Q: What does DFT-r2SCAN give for Ni2TaAs2 in P-3m1?
A: The ρ × λ parallel to the c axis is 14.56 10⁻¹⁶ Ω m².

Task: estimate the DFT-PBEsol result for Cs2K2BeBi2 in R3m.
Answer: enthalpy of formation -0.3 eV per atom

Task: estimate the HSE12s result for Bi2Zn2Sr in P-3m1.
Answer: lowest zone-center optical phonon frequency (negative if imaginary) 33.70 cm-1

Task: estimate the r2SCANh result for NbTl2FrS4 in I-42m.
Answer: calculated VBM–CBM gap 3.4 eV

Task: estimate the DFT-HSE06 result for TiNb3C2P2 in P3m1.
Answer: C33 433.4 GPa, C44 215.2 GPa, Hill-averaged Poisson ratio 0.222, isotropic aggregate V_P 8.356 km/s, S-wave velocity of the polycrystalline material 4.996 km/s and elastic-constant Debye temperature T_D 698.1 K

Task: estimate the HISS result for Ag2CdSnSe3S in Pm (remark: doubtful: this method may have relaxed the cell to another structure than the given one).
Answer: calculated VBM–CBM gap 0.4 eV

Q: What does DFT-PBEsol give for GaSc6N7 in I4/mmm?
A: The enthalpy of formation is -1.8 eV per atom.

Task: estimate the DFT-HSE06 result for NdTeF in Cmme.
Answer: magnetic moment 0.0 Bohr magnetons per atom

Task: estimate the r2SCANh result for BeLiSb in P6_3mc.
Answer: calculated minimum direct energy gap 1.854 eV

Q: What does DFT-r2SCAN give for MoCr2Li3O6 in C2/m (remark: doubtful: the cell and its end members may not have kept one structure)?
A: The mixing enthalpy with respect to R-3m LiMoO2 and R-3m LiCrO2 is 20.81 meV per atom.

Q: What does DFT-HSE06 give for AlZnPdRh in P4mm (under an applied pressure of 6 GPa) (remark: without LO-TO splitting)?
A: The maximum zone-center phonon frequency (no LO-TO splitting) is 352 cm-1.

Task: estimate the DFT-r2SCAN result for Ba6SrCa2Zn3 in Cmm2 (-1.5% biaxial strain in the (001) plane).
Answer: lowest zone-center optical phonon frequency (negative if imaginary) 22.11 cm-1